Computed values

[DFT-r2SCAN] Ti2ON2 (P1): per-atom electron population of the occupied Ti(3d) states = 2.1, titanium 3d band centre (filled states only, valence band top at zero) = -3.28 eV, per-atom electron population of the occupied O(2p) states = 4.9, oxygen 2p band centre (filled states only, valence band top at zero) = -4.09 eV, per-atom electron population of the occupied N(2p) states = 4.1, nitrogen 2p band centre (filled states only, valence band top at zero) = -2.53 eV
[DFT-HSE06] KCo2RhCl8 (R-3): calculated electronic band gap = 3.0 eV
[r2SCAN+rVV10] Rb2LaNpSe4 (P2/m): per-atom electron population of the occupied Rb(4p) states = 6.0, rubidium 4p band centre (filled states only, valence band top at zero) = -11.67 eV, per-atom electron population of the occupied La(5d) states = 1.7, per-atom electron population of the occupied La(4f) states = 0.2, lanthanum 4f band centre (filled states only, valence band top at zero) = -2.13 eV, per-atom electron population of the occupied Np(6d) states = 1.9
[DFT-r2SCAN] La3Pd2Ga3 (P-62m): spectral reflectance R(λ) at 450 nm = 53 %, spectral reflectance R(λ) at 550 nm = 57 %, spectral reflectance R(λ) at 633 nm = 63 %, spectral reflectance R(λ) at 650 nm = 64 %